Computed values

Compound  Case  Functional  Remark  XPS chemical shift of Co 2p3/2 from the substrate component [eV]
clean Co(0001)  surface Co atom (bonded to 9 Co, and to O of the adsorbate; 0.1 Å above the adsorbate-free surface's top heavy atom) beside intact adsorbed H2O2, surface concentration Γ = 1.19 nm⁻²  PBEsol ΔSCF on r2SCAN+rVV10 geometries  at best metastable, as a reacted form is lower; about the mean of a spin-split line  -0.11